Calculated properties

According to r²SCAN, orthorhombic Ca₆Zn₅Al in No. 65 has a reflectance at 450 nm of 60 %, a reflectance at 550 nm of 56 %, a reflectance at 633 nm of 45 % and a reflectance at 650 nm of 45 %.